formula & space group & case & expt. & method & result \\
\hline
Ba2AgGaO4 & P4/mmm & (210) surface & - & DFT (r2SCAN) & surface energy 0.78 J/m² \\
Ge$_{24}$NaSn$_{6}$TcTe$_{32}$ & Cm, #8 & - & - & r2SCAN+rVV10 & volume 28.2 Å³ per atom \\
GeMg$_{3}$O$_{20}$Ta$_{6}$ & Cmm2, #35 & (100) slab & - & DFT (r2SCAN) & adsorption energy of whole H2 in r2SCAN -0.24 eV \\
Pt$_{2}$Ra & P6/mmm, #191 & (11-22) slab & - & r2SCAN+rVV10 & surface energy 1.21 J/m² \\
CsS$_{2}$Tb & R-3m, #166 & - & - & r2SCAN+rVV10 & density 5.13 g/cm³; energy above competing phases -154 meV/atom \\
B$_{3}$TiV & Cmcm, #63 & (010) slab & - & DFT (r2SCAN) & work function 3.96 eV \\
Co$_{2}$GeHf & Cmcm, #63 & (112) slab & - & DFT (r2SCAN) & surface energy 2.06 J/m² \\
CdO$_{2}$Rb$_{2}$ & P2$_{1}$/c, #14 & oxygen self-interstitial & - & DFT (r2SCAN) & binding energy of one added O atom 1.29 eV; volume that one added O atom takes up 7.9 Å³; change of the cell's net moment with one O atom added 0.00 μB \\
AsPTa$_{4}$W$_{18}$ & P4mm, #99 & - & - & PBEsol, for its lowest face & surface energy 0.82 J/m²; work function 4.54 eV \\
BeHg$_{4}$Se$_{8}$Zn$_{3}$ & P-4, #81 & - & - & r2SCAN+rVV10 & shear modulus 22 GPa; Young's modulus 59 GPa \\
NbSbO4 & Pna21 & - & band gap = 3.1 eV (powder), band gap = 3.12 eV (powder) & hybrid DFT (HSE06) & calculated least direct gap 3.82 eV; calculated band gap with spin-orbit coupling 3.71 eV \\
Al$_{8}$Ni$_{9}$Si$_{8}$ & F-43m, #216 & neutral nickel vacancy & - & DFT (r2SCAN) & change of the net moment by a vacancy 0.00 μB \\
N$_{2}$OZr$_{6}$ & Pnnm, #58 & (102) slab & - & DFT (r2SCAN) & surface energy 2.02 J/m² \\
Ac$_{2}$AlO$_{6}$Sc & R-3, #148 & - & - & DFT (r2SCAN) & volume 12.6 Å³ per atom \\
In$_{8}$Mg$_{2}$Ni & P4/mmm, #123 & (113) slab, ISPIN = 1 & - & DFT (r2SCAN) & work function 3.94 eV \\
AlInTe$_{2}$ & I-42d, #122 & - & - & r2SCAN+rVV10 & calculated least direct gap 1.67 eV \\